crystal & symmetry & theory & electronic DOS in a window of about ±0.4 eV centered on the Fermi energy [states/eV per atom] \\
\hline
Hf2S2TeSe & #44 & DFT-LDA & 0.140 \\